| Crystal | Space group | System | Method | Remark | Formation energy E$_f$ [eV] |
|---|---|---|---|---|---|
| Mg2La3In4 | C2/m | neutral La vacancy (site 2 of 2), 36-atom cell, from the pure elements | optPBE-vdW | doubtful: it includes the strain energy of another functional's geometry | 2.3 |
| monoclinic SnGe$_4$ | Cm | neutral germanium vacancy (site 8 of 8), 30-atom cell, Ge-rich | HSE06 | doubtful: it includes the strain energy of another functional's geometry | 2.4 |
| orthorhombic La$_2$ZrO$_5$ | Cmcm | neutral lithium at an interstitial site, 32-atom cell, from the pure elements | AM05 | doubtful: it includes the strain energy of another functional's geometry | 0.4 |
| hexagonal TaNbCo$_4$ | P-6m2 | neutral tantalum vacancy, 36-atom cell, from the pure elements | PBEsol | - | 2.6 |